Calculations on ZnIr$_{2}$Sn$_{2}$(10-11) surface (P-3m1) (12.4 Å film) with DFT (r2SCAN) yield an E$_{surf}$ of 1.13 J/m2. With EAM (force field), we obtain for Au$_{3}$Cu$_{7}$(100) surface (C2/m) (19.9 Å film) an E$_{surf}$ of 1.64 J/m2. Calculations on Ti$_{3}$InN(010) surface (C2/m) (4.1 Å film) with r2SCAN+SOC (remark: doubtful: it includes the strain energy of another functional's geometry) yield an E$_{surf}$ of 1.70 J/m2. With PET-MAD-S 1.6 (machine-learned potential), we obtain for the (100) surface of Pd7AlGe2 (I4/mmm) (6.0 Å film) an E$_{surf}$ of 1.46 J/m2.